Simulation summary

amorphous HfO2 surface with an OH density of 6.7 nm⁻², reaction [C4H10O3P]H* + MoCl5 → [C4H10O3P]MoCl4* + HCl at a full inhibitor layer of butylphosphonic acid (bound by BuPO3H2 + OH* → PC4H10O3* + H2O; 3.3 per nm²), in-plane cell area 1.19 nm² by r2SCAN+rVV10 (remark: an unconfirmed saddle; one patch of a glass that a learned potential made) => transition-state Bader charge of the reacting H atom 0.52 e, transition-state Bader charge of the reacting O atom -1.38 e, transition-state Bader charge of the reacting Mo atom 2.17 e, transition-state Bader charge of the reacting Cl atom -0.48 e